DFT results

[DFT (r2SCAN)] interstitial B at the Σ9 (114)[1-10] symmetric tilt grain boundary in bcc Mo, one B atom per 0.21 nm² of boundary, pulled along its normal at 0 K with the lateral lattice held, 36-site bicrystal 4.5 Å across at its narrowest with boundaries 14 Å apart, strain counted from the clean bicrystal's length, tension positive: normal stress σ_n (ε = 0%) = -5.9 GPa, normal stress σ_n (ε = 3%) = 6.8 GPa, normal stress σ_n (ε = 6%) = 17.0 GPa, normal stress σ_n (ε = 9%) = 25.0 GPa, normal stress σ_n (ε = 12%) = 31.1 GPa, normal stress σ_n (ε = 15%) = 35.3 GPa
[DFT (r2SCAN)] Σ7 (321)[-111] symmetric tilt grain boundary in fcc Al, loaded normal to the GB at 0 K, lateral dimensions fixed, 52-site bicrystal, minimum width 4.9 Å, GB spacing 14 Å, 450 eV cutoff, strain relative to the clean bicrystal length, tension positive (remark: not fully relaxed): normal stress σ_n (ε = 17.25%) = 6.2 GPa, normal stress σ_n (ε = 18%) = 6.5 GPa
[RPBE] interstitial carbon impurity at the Σ9 (114)[1-10] symmetric tilt grain boundary in body-centred cubic tungsten, areal density of 1 C per 0.21 nm² of interface, extension normal to the interface at 0 K, in-plane cell vectors frozen, 34-site bicrystal, minimum width 4.5 Å, interfaces 13 Å apart, strain relative to the C-free bicrystal length, tensile stress positive (remark: not fully relaxed): normal stress σ_n (ε = 16.5%) = 25.7 GPa, normal stress σ_n (ε = 18%) = 25.7 GPa
[DFT (r2SCAN)] perfect crystal of fcc Cu, strained in tension perpendicular to (310) at 0 K, lateral lattice vectors frozen, shear not allowed, minimal cell and hence no slip, tensile stress > 0: normal stress σ_n (ε = 18%) = 20.9 GPa, normal stress σ_n (ε = 21%) = 22.2 GPa, normal stress σ_n (ε = 24%) = 23.1 GPa, normal stress σ_n (ε = 27%) = 23.7 GPa, normal stress σ_n (ε = 30%) = 23.9 GPa, normal stress σ_n (ε = 33%) = 24.0 GPa